{"formula": "cubic Sc₂Pd₆B", "sg": "Fm-3m", "xc": "DFT-HSE06", "enthalpy of formation [eV atom⁻¹]": -0.97}
{"formula": "Al2STe2", "sg": "Imm2", "xc": "PET-MAD-S 1.6+D3(BJ) (machine-learned potential)", "volume per atom [Å³ per atom]": 28.5}